With optB88-vdW//r²SCAN+rVV10, we obtain for the reaction HfCp(OMe)3 → C8H13HfO3* + H* (by C-H scission; HfCp(OMe)3 = (cyclopentadienyl)trimethoxohafnium) on clean ruthenium (0001) surface (1.01 nm² surface unit cell) (remark: not checked against measurements) a reaction energy from the separated reactants to the adsorbed products of -2.36 eV.